TaWMoN₃ [P3m1] by r²SCAN (remark: doubtful: it includes the strain energy of another functional's geometry) -> formation energy per atom -0.6 eV per atom
MnFePb₄ [I422] by r²SCAN (remark: doubtful: it includes the strain energy of another functional's geometry) -> formation energy per atom 0.2 eV per atom